crystal  system  functional  remark  reaction energy per molecule (from the uncoated surface and the gas, negative if favourable) [eV]  work function of the uncoated surface [eV]
pristine Ta(110)  ordered monolayer of the phosphonic acid C2H7O3P (R-PO(OH)2 → RPO3H* + ½ H2, R = ethyl), surface density 5.21 molecules per nm², 2 in each cell  r²SCAN+rVV10 on rev-vdW-DF2 geometries  not checked against measurements  -3.29  5.00